MnAu2Sn6 in Immm, (001) surface, 7.1 Å film; HSE06 (remark: doubtful); work function: 4.60 eV
NiCuSb2 in P-3m1, (10-10) surface, 7.0 Å film; PBEsol; work function: 4.70 eV
trigonal Hf6In2N(0001) surface in No. 164, 20.4 Å thick; vdW-DF3-opt2 (remark: doubtful: it includes the strain energy of another functional's geometry); surface energy: 1.95 J/m²
tetragonal ordered ZnSn0.5Si0.5As2 in No. 82, In atom occupying a Zn lattice site (site 1 of 2), substituted fraction x = 1/8; r2SCAN; lattice constant a: 5.785 Å; lattice constant c: 11.46 Å; mean distance from the doped site to its 4 nearest neighbours: 2.624 Å; change in volume per atom: 2.631 %
tetragonal LaIrSbO(100) surface in No. 129, 10.5 Å thick; HSE06; theoretical band gap: 0.00 eV
PtZnIn, (110) film, about 11 Å thick, with Ga for the outermost In; PBEsol (remark: doubtful: the k-mesh, or the interpolation on it, may be too coarse); work function: 4.45 eV
Au2Cu in I4/mmm; OFR2; density of states within about 0.2 eV of the Fermi level: 0.272 states/eV per atom; mean Fermi velocity: 10.49 10⁵ m/s
hexagonal Co3Ag in No. 187, Mg atom occupying an Ag lattice site, substituted fraction x = 1/9; PET-OMat-S (machine-learned potential); substitution energy: -0.99 eV
orthorhombic Y3Rh(100) surface in No. 62, 10.6 Å thick; mTASK; density of states within about 0.2 eV of the Fermi level: 1.093 states/eV per atom
hexagonal La3HfBi5 in No. 193, Zr atom occupying a La lattice site, substituted fraction x = 1/12; r²SCAN+SOC (remark: doubtful); density of states within about 0.4 eV of the Fermi level: 0.317 states/eV per atom
Pd7Sn in Fm-3m, As substituting for Sn, 1 in 4; BEEF-vdW; density of states within about 0.4 eV of the Fermi level: 1.208 states/eV per atom
tetragonal PuSF in No. 129; HSE06 (remark: doubtful: the result may have an error that comes from the set-up or the analysis); largest spin moment on one atom: 4.656 μB
Na3TeH in Pm-3m; v2-sregTM; theoretical widest gap near the Fermi level: 3.022 eV; theoretical gap between filled and empty levels: 3.022 eV
hexagonal Sc2CoAl3(10-10) surface in No. 194, 4.5 Å thick; r2SCAN; density of states within about 0.2 eV of the Fermi level: 0.995 states/eV per atom
TlCdFBr2 in P21/m; LDA; theoretical band gap: 3.08 eV
cubic Ti6Al2C in No. 225; LDA; net moment: 0.16 μB per atom
cubic K2NaIrH6 in No. 225, Pt atom occupying an Ir lattice site, substituted fraction x = 1/4; BLYP; theoretical widest gap near the Fermi level: 1.974 eV; theoretical gap between filled and empty levels: 0.000 eV
monoclinic ordered Si0.5Ge0.3Sn0.2 in No. 8; r2SCAN; energy of formation: 0.08 eV per atom
tetragonal Fe2Ni3Cu(110) surface in No. 123, 3.5 Å thick; EAM (force field); surface energy: 1.73 J/m²
Ir4RhAl5 in P4/mmm; WC; theoretical band gap: 0.00 eV
trigonal Zr6GeSb2 in No. 157, neutral Zr-on-Sb antisite, 27 atoms per supercell, pure elements as reference; OFR2 (remark: doubtful: it includes the strain energy of another functional's geometry); defect formation energy: 3.71 eV
rhombohedral Ca4Pt3 in No. 166, neutral Ca vacancy (5-fold site), 28-site supercell; r2SCAN; mean outward shift of the defect site's first shell of neighbours: 0.129 Å; largest shift of a host atom: 0.255 Å
Y2BiO2 in I4/mmm, S substituting for O, 1 in 10; SevenNet-l3i5 (machine-learned potential); substitution energy: 4.22 eV
tetragonal PdNi2Si3 in No. 99, Al atom occupying a Si lattice site (site 1 of 6), substituted fraction x = 1/24; r2SCAN; density of states within about 0.4 eV of the Fermi level: 0.256 states/eV per atom
MgYPd5P2 in P4/mmm, Ni substituting for Pd (14-fold site), 1 in 20; HSE06 (remark: doubtful: it includes the strain energy of another functional's geometry); substitution energy: 1.20 eV
hexagonal K2HfF6 in No. 189; GW (G0W0 from HSE06); theoretical band gap: 11.09 eV
SrAuBi in F-43m, (110) surface, 10.0 Å film; HSE06 (remark: doubtful); electron affinity: 2.88 eV
fluorite-type PtSn2(311) surface in No. 225, 9.7 Å thick; r2SCAN; mean distance to the nearest neighbour: 2.708 Å; distance between the film's outermost nuclei: 8.614 Å; shortest distance between two atoms: 2.620 Å
trigonal Ta3W4Mo2 in No. 164; r2SCAN; volume: 16.4 Å³ per atom
triclinic Pt2Au13 in No. 2, neutral O interstitial defect, 30-site supercell; HISS; density of states within about 0.4 eV of the Fermi level: 0.235 states/eV per atom
BaCa2Mg in P4/mmm; PBEsol; bulk modulus: 16 GPa
Ti6Ir7Al16 in Fm-3m, Pd substituting for Ir (site 1 of 2), 1 in 7; optB86b-vdW; density of states within about 0.4 eV of the Fermi level: 0.470 states/eV per atom